Computed values

## tetragonal Ba$_{2}$Ag$_{3}$Al$_{4}$Sn (P$\bar{4}$m2, #115), neutral vacant Ba site, 30-atom cell, from the pure elements
PBEsol results
remark: doubtful: it relaxed to a cell whose proportions differ from the given one's by over 8%
energy of formation: 3.22 eV

## trigonal Si$_{5}$C (P$\bar{3}$m1, #164), neutral vacant C site, 36-atom cell, Si-rich
SevenNet-l3i5 (machine-learned potential) results
energy of formation: 0.81 eV

## tetragonal LaYMn$_{4}$Si$_{4}$ (P4/mmm, #123), neutral Si-on-Mn antisite, 30-atom cell, from the pure elements
SevenNet-l3i5 (machine-learned potential) results
energy of formation: 0.61 eV

## NbMo7 (R-3m), neutral Nb-on-Mo antisite (site 1 of 3), 32-atom cell, Nb-rich
PBEsol results
energy of formation: -0.37 eV

## TaVSi (P-62m), neutral Si-on-V antisite, 27-atom cell, from the pure elements
HSE06 results
remark: doubtful: it includes the strain energy of another functional's geometry
energy of formation: 2.55 eV

## tetragonal BaCuO$_{2}$ (P4/mmm, #123), neutral vacant O site, 32-atom cell, from the pure elements
GAM results
remark: doubtful: it includes the strain energy of another functional's geometry
energy of formation: 1.24 eV

## tetragonal Sr$_{2}$Au$_{4}$ZnGe$_{3}$ (P$\bar{4}$m2, #115), neutral interstitial C, 30-atom cell, from the pure elements
r²SCAN results
energy of formation: 3.11 eV

## Ti4CrAlN2 (P-6m2), neutral Al vacancy, 32-atom cell, from the pure elements
SevenNet-l3i5 (machine-learned potential) results
energy of formation: 2.54 eV